## elemental silicon (space group Fd-3m), substitutional Al on the Si site at a perfect screw dislocation, Burgers vector 1/2⟨110⟩, line along ⟨110⟩, core structure: glide set, reconstructed with a double period, one defect per 15.4 Å of line
r2SCAN results
nearest-neighbour distance of Al in the bulk, charge state -1: 2.41 Å
net charge on the aluminum atom from Löwdin population analysis, for the bulk defect with total charge -1: 0.04 e